Q: What does mBEEF give for cubic HoB12 (Fm-3m) (remark: doubtful: it includes the strain energy of another functional's geometry)?
A: The formation energy is -0.2 eV/atom.

Q: What does PBEsol give for monoclinic Hf4Cu11Ni (Cm)?
A: The formation energy is -0.2 eV/atom.

Task: estimate the r²SCAN+D3(BJ) result for orthorhombic Pd5Zn2Si (Pbam) (remark: doubtful: it includes the strain energy of another functional's geometry).
Answer: formation energy -0.6 eV/atom

Q: What does BEEF-vdW give for orthorhombic Y3ScPd8Cu4 (Immm) (remark: doubtful: it includes the strain energy of another functional's geometry)?
A: The formation energy is -0.6 eV/atom.

Task: estimate the PET-OMAD-S (machine-learned potential) result for Sr2Sc2CuAgTe6 (Amm2).
Answer: formation energy -1.1 eV/atom

Task: estimate the HSE06 result for orthorhombic Pt4Pd3 (Immm) (remark: doubtful: it includes the strain energy of another functional's geometry).
Answer: formation energy 0.0 eV/atom

Q: What does r²SCAN give for orthorhombic Re3Fe3AlGa (Fmmm)?
A: The formation energy is 0.0 eV/atom.

Q: What does HSE06 give for tetragonal Pd3PtAu2Zn2 (I4mm) (remark: doubtful: it includes the strain energy of another functional's geometry)?
A: The formation energy is -0.5 eV/atom.

Task: estimate the PBEsol result for monoclinic Ta2Nb2Se3S3 (Pm).
Answer: formation energy -1.0 eV/atom

Task: estimate the LDA result for monoclinic Y2Co2In (C2/c) (remark: doubtful: it includes the strain energy of another functional's geometry).
Answer: formation energy -0.3 eV/atom

Task: estimate the SCAN result for Cs4RhO4 (C2/m) (remark: doubtful: it includes the strain energy of another functional's geometry).
Answer: formation energy -1.3 eV/atom

Task: estimate the LDA result for monoclinic Al3GaPSb3 (Pm) (remark: doubtful: it includes the strain energy of another functional's geometry).
Answer: formation energy -0.2 eV/atom